Simulation summary

With optB86b-vdW, we obtain for Sn₂IrLa (No. 63) a mean density of states in a window of roughly ±0.2 eV centred on E_F of 0.488 states/eV per atom.
Calculations on Ir₃PdGe₂ (No. 187) with PBEsol yield a mean density of states in a window of roughly ±0.2 eV centred on E_F of 0.428 states/eV per atom.
With LDA, we obtain for SnNi₂Sb (No. 187) (+2.25% biaxial strain in the (11-20) plane) a mean density of states in a window of roughly ±0.2 eV centred on E_F of 0.533 states/eV per atom and an average Fermi velocity of 6.042 10⁵ m/s.
With rev-vdW-DF2, we obtain for TiTe3 (P21/m) a mean density of states in a window of roughly ±0.2 eV centred on E_F of 0.399 states/eV per atom.
With PBEsol, we obtain for K4PtP2 (R-3m) a mean density of states in a window of roughly ±0.2 eV centred on E_F of 0.809 states/eV per atom.
Calculations on PtTaS₂Se₂ (No. 6) with r²SCAN+D3(BJ) yield a mean density of states in a window of roughly ±0.2 eV centred on E_F of 0.512 states/eV per atom.
With r2SCAN, we obtain for V5Ru4Ni (P4/mmm) a mean density of states in a window of roughly ±0.2 eV centred on E_F of 1.332 states/eV per atom.
With r2SCAN, we obtain for Hf4ZrC4 (I4/m) a mean density of states in a window of roughly ±0.2 eV centred on E_F of 0.238 states/eV per atom.
With vdW-DF3-opt2, we obtain for AlInTi₂ (No. 123) (+1.6% biaxial strain in the (100) plane, other dimensions held) a mean density of states in a window of roughly ±0.2 eV centred on E_F of 0.846 states/eV per atom and an average Fermi velocity of 3.073 10⁵ m/s.
Calculations on CdPd₇ (No. 225) (+1.2% biaxial strain in the (110) plane) with r2SCAN yield a mean density of states in a window of roughly ±0.2 eV centred on E_F of 1.364 states/eV per atom, a strain energy E_s of 3.276 meV atom⁻¹ and a half-trace of the in-plane stress tensor (compression negative) of 2.856 GPa.
Calculations on TaTiVGe₃ (No. 44) with MS2 yield a mean density of states in a window of roughly ±0.2 eV centred on E_F of 0.772 states/eV per atom.
Calculations on In₂Co₂Pd₃ (No. 12) with PBEsol+SOC yield a mean density of states in a window of roughly ±0.2 eV centred on E_F of 0.880 states/eV per atom, a max. atomic spin moment m_s of 1.535 μB and a magnitude of the largest atomic orbital magnetic moment of 0.091 μB.
Calculations on Cr₂MoC (No. 63) (-1.5% uniaxial strain along [100]) with r2SCAN yield a mean density of states in a window of roughly ±0.2 eV centred on E_F of 0.707 states/eV per atom, a strain energy E_s of 2.887 meV atom⁻¹ and a uniaxial stress σ (positive in tension) of -5.599 GPa.
Calculations on Pt2AgCu4 (R3m) with r2SCAN yield a mean density of states in a window of roughly ±0.2 eV centred on E_F of 0.326 states/eV per atom.
With r2SCAN, we obtain for Bi₄CuAu₄ (No. 121) (at 2 GPa) a mean density of states in a window of roughly ±0.2 eV centred on E_F of 0.449 states/eV per atom.
Calculations on Al₅Rh₂Ti (No. 8) (-1.6% uniaxial strain along [001]) with r2SCAN yield a mean density of states in a window of roughly ±0.2 eV centred on E_F of 0.472 states/eV per atom, a strain energy E_s of 1.945 meV atom⁻¹ and a uniaxial stress σ (positive in tension) of -2.692 GPa.
With r2SCAN, we obtain for Y₂LaB₆ (No. 166) (+2% biaxial strain in the (0001) plane) a mean density of states in a window of roughly ±0.2 eV centred on E_F of 0.410 states/eV per atom and a half-trace of the in-plane stress tensor (compression negative) of 2.379 GPa.
Calculations on Cd6Si2NF (Fm-3m) with PBEsol+U yield a mean density of states in a window of roughly ±0.2 eV centred on E_F of 0.386 states/eV per atom.
With PBEsol, we obtain for NiCd₆ (No. 148) a mean density of states in a window of roughly ±0.2 eV centred on E_F of 0.328 states/eV per atom, a Voigt–Reuss–Hill shear modulus of 10.17 GPa, an E_VRH of 29.27 GPa, a single-crystal elastic constant C11 of 103.7 GPa, a single-crystal elastic constant C12 of 75.82 GPa and a single-crystal elastic constant C13 of 65.07 GPa.
Calculations on AgF2 (Cmce) (+1.5% biaxial strain in the (010) plane, other dimensions held) with TM yield a mean density of states in a window of roughly ±0.2 eV centred on E_F of 0.538 states/eV per atom.
Calculations on LaCoO3 (R-3c) with PBEsol yield a mean density of states in a window of roughly ±0.2 eV centred on E_F of 0.502 states/eV per atom.
Calculations on Mn₂TaSc₂ (No. 65) with r2SCAN yield a mean density of states in a window of roughly ±0.2 eV centred on E_F of 1.103 states/eV per atom, a spin polarization P close to the Fermi level of -31.08 % and a max. atomic spin moment m_s of 2.516 μB.
With r2SCAN, we obtain for Ta5NbC3 (P31m) a mean density of states in a window of roughly ±0.2 eV centred on E_F of 0.241 states/eV per atom.
With HSE06, we obtain for YP (Fm-3m) a mean density of states in a window of roughly ±0.2 eV centred on E_F of 0.054 states/eV per atom.
Calculations on AlTaTi₂ (No. 123) with LDA yield a mean density of states in a window of roughly ±0.2 eV centred on E_F of 1.081 states/eV per atom and an average Fermi velocity of 3.263 10⁵ m/s.
Calculations on Ni₄Pt₄Mo (No. 139) with PBEsol yield a mean density of states in a window of roughly ±0.2 eV centred on E_F of 1.276 states/eV per atom.
With HSE06, we obtain for A15 InNb₃ (-2% biaxial strain in the (001) plane) a mean density of states in a window of roughly ±0.2 eV centred on E_F of 0.874 states/eV per atom, a strain energy E_s of 9.837 meV atom⁻¹ and a half-trace of the in-plane stress tensor (compression negative) of -3.872 GPa.
Calculations on PbAgCs₂Br₅Cl (No. 107) with LAK yield a mean density of states in a window of roughly ±0.2 eV centred on E_F of 0.145 states/eV per atom.
With mBEEF, we obtain for GaBiAs₂ (No. 160) (on the lattice of BiSbAs2) a mean density of states in a window of roughly ±0.2 eV centred on E_F of 0.161 states/eV per atom and an average Fermi velocity of 4.015 10⁵ m/s.
Calculations on ZnTi₂N (No. 194) with PBEsol yield a mean density of states in a window of roughly ±0.2 eV centred on E_F of 0.532 states/eV per atom, a Voigt–Reuss–Hill shear modulus of 98.70 GPa, an E_VRH of 243.2 GPa, a single-crystal elastic constant C11 of 301.7 GPa, a single-crystal elastic constant C12 of 73.44 GPa and a single-crystal elastic constant C13 of 87.27 GPa.
Calculations on PdHfSb (No. 189) with LAK yield a mean density of states in a window of roughly ±0.2 eV centred on E_F of 0.737 states/eV per atom.
With WC, we obtain for GaCoFeV (No. 216) (+1.6% uniaxial strain along [001]) a mean density of states in a window of roughly ±0.2 eV centred on E_F of 0.798 states/eV per atom, an average Fermi velocity of 1.465 10⁵ m/s, a spin polarization P close to the Fermi level of 81.40 % and a max. atomic spin moment m_s of 0.547 μB.